According to revTPSS, CuSr$_3$Ba$_3$Sb$_2$ (P-62m) has an atomic volume of 39.1 Å³/atom.
At the r²SCANh level, FeNi$_7$O$_8$ (Fm-3m) shows an atomic volume of 9.1 Å³/atom.
At the DFT (r2SCAN) level, AlGaMgON$_2$ (Cmc2$_1$) shows an atomic volume of 11.3 Å³/atom.
At the DFT (r2SCAN) level, Mo$_8$Nb$_{12}$Sc$_2$Pd$_7$Se$_8$S$_{32}$ (R3m) shows an atomic volume of 18.9 Å³/atom.
At the DFT (r2SCAN) level, Ca2Sc5As5S2 (I4/mmm) shows an atomic volume of 21.2 Å³/atom.
At the DFT (r2SCAN) level, Gd2Ti2O7 (Fd-3m) shows an atomic volume of 12.0 Å³/atom.
At the DFT (r2SCAN) level, Ta$_{12}$Na$_5$N$_{20}$ (C2/m) shows an atomic volume of 11.8 Å³/atom.
According to DFT (r2SCAN), Al$_4$Ga$_2$MnTa (P4/mmm) has an atomic volume of 14.9 Å³/atom.